DFT results

Calculations on a 4H-decorated Si vacancy near the Si2N2O/Si(001) interface (3.5 angstroms inside the silicon from interface 1) with HSE06 (remark: one site in one model; not checked against measurements) yield a binding energy (positive if bound) relative to 4 separate atoms of interstitial H 8.4 Å into the Si (Fermi level at the CBM of Si) of 8.92 eV.